Computed values

Crystal	System	Functional	Remark	Result
uncoated NiAl(110) substrate	ordered monolayer of the phosphonic acid C11H25O3P (R-PO(OH)2 → RPO3H* + ½ H2, R = undecyl)	rev-vdW-DF2	this kind of calculation missed its lab check	energetically most favourable coverage on a per-molecule basis, of 3.46 and 4.33 4.33 molecules/nm²
symmetrically dimerized bare diamond(100)(2×1) surface	Al atom (in CH2AlCl; bonded to C and Cl, and to C of the surface) of reacted AlMe2Cl (split into CH2AlCl (on C), CH3 (on C) and H (on C)), coverage 0.99 per nm²	r2SCAN ΔSCF on r2SCAN+rVV10 geometries	its lab check passed, but had no case like this; its calibration, in a metal, may not carry over; other products may be lower	Al 2p3/2 BE (vs. E_vac of the adsorbate-free surface, one-point calibration to experiment) 79.82 eV
amorphous Ga-Zn oxide (Ga:Zn = 2:1)	O atom (bonded to 2 Ga and 1 Zn; 3.20 Å from the defect) at an O vacancy with one H 2.0 Å away (charge -1; as H on metal; the missing O was bonded to 2 Ga and 2 Zn; the metals nearest to the vacant site are Ga at 1.5 Å, Zn at 1.6 Å, Ga at 2.0 Å, Zn at 2.7 Å and Zn at 2.8 Å)	r²SCAN	not checked against measurements; a learned potential made the glass; metals trap two of the electrons; without the cell's charged background, about 0.2 eV higher per unit of positive charge; with the core hole its sign may differ	initial-state oxygen 1s core-electron binding energy minus its mean value in the film without defects 0.06 eV; initial-state chemical shift of the O 1s XPS binding energy from the same atom's defect-free value 0.00 eV
aluminium nitride (AlN)	Mg(Al)-Li(Al) pair, charge -1, spin 1, about Cs symmetry, nucleus: Al with 4 N at 1.85 to 1.91 Å, 1.85 Å from the atom with the most spin, mean of 2 alike	DD-PBE0 on HSE06 geometries	the isotropic part lacks core polarization	a_iso(²⁷Al) -14.3 MHz; b(²⁷Al) = (A_∥ − A_iso)/2 0.57 MHz